The (112) surface of Zr2Co2SnTe [P-4m2] (no spin) was studied in r2SCAN+rVV10, where its ionization potential (IP) equals 3.99 eV.
Within r2SCAN+rVV10, a (0 0 1)-oriented surface of tetragonal zinc germanium arsenide (ZnGeAs2) [P-4m2, tetragonal] is found to have an ionization potential (IP) of 4.48 eV.
the rhombohedral Cs2Sn2O3(0001) surface [R-3m, rhombohedral] was studied in r2SCAN, where its ionization potential (IP) equals 2.65 eV.
Within r2SCAN, the (100) surface of Mg2MoO4 [Fd-3m] is found to have an ionization potential (IP) of 4.28 eV.
Within r2SCAN, the rhombohedral CaPb2SnTe4(01-18) surface [R-3m, rhombohedral] is found to have an ionization potential (IP) of 4.52 eV.
the monoclinic Ba2Sr(BO3)2(2 0 -1) surface [C2/c, monoclinic] was studied in r2SCAN, where its ionization potential (IP) equals 4.33 eV.
Within r2SCAN, the orthorhombic Rb2CdZn2GeTe6(1 0 1) surface [P2_12_12_1, orthorhombic] is found to have an ionization potential (IP) of 4.72 eV.
A (1 0 0)-oriented surface of orthorhombic nitrosyl fluoride (NOF) [Pnma, orthorhombic] was studied in r2SCAN+rVV10, where its ionization potential (IP) equals 7.42 eV.
Within r2SCAN, the (110) surface of HgAsP [Pna21] is found to have an ionization potential (IP) of 4.82 eV.
Within r2SCAN, the orthorhombic ordered Sn0.25Ge0.75O2(0 0 1) surface [Immm, orthorhombic] is found to have an ionization potential (IP) of 7.70 eV.
the rhombohedral ordered Sc0.2Al0.8N(11-20) surface [R3m, rhombohedral] was studied in r2SCAN, where its ionization potential (IP) equals 5.03 eV.
Within r2SCAN, the orthorhombic BeGaBO4(1 0 1) surface [I2_12_12_1, orthorhombic] is found to have an ionization potential (IP) of 6.39 eV.
the orthorhombic Al6Sb4Te3(1 0 0) surface [Imm2, orthorhombic] was studied in r2SCAN+rVV10, where its ionization potential (IP) equals 4.57 eV.
the zinc-blende magnesium telluride(1 1 0) surface was studied in r2SCAN, where its ionization potential (IP) equals 6.10 eV.
the tetragonal BiSn4PTe4(0 0 1) surface [I4/m, tetragonal] was studied in r2SCAN, where its ionization potential (IP) equals 4.44 eV.
Within r2SCAN, the (11-1) surface of CdZnSbAs [P21/c] is found to have an ionization potential (IP) of 4.24 eV.
Within r2SCAN, the (010) surface of TiGe3O8 [Cmmm] is found to have an ionization potential (IP) of 8.09 eV.
Within r2SCAN, the cubic TaCu3Po4(1 0 0) surface [P-43m, cubic] is found to have an ionization potential (IP) of 4.23 eV.
Within r2SCAN+rVV10, the (100) surface of AgSi2SbAs2 [Cmc21] is found to have an ionization potential (IP) of 5.13 eV.
Within r2SCAN, the β-manganese sulfide(1 1 0) surface [F-43m, cubic] is found to have an ionization potential (IP) of 5.78 eV.
The (102) surface of MgGa2SiAs4 [I-42m] was studied in r2SCAN, where its ionization potential (IP) equals 5.32 eV.
Within r2SCAN, a (0 0 1)-oriented surface of orthorhombic hafnium oxide (HfO2) [Pnma, orthorhombic] is found to have an ionization potential (IP) of 7.84 eV.
The (110) surface of PbHfO3 [I4/m] was studied in r2SCAN, where its ionization potential (IP) equals 5.32 eV.
Within r2SCAN, a (1 1 0)-oriented surface of tetragonal germanium dioxide (GeO2) [I4/m, tetragonal] is found to have an ionization potential (IP) of 8.75 eV.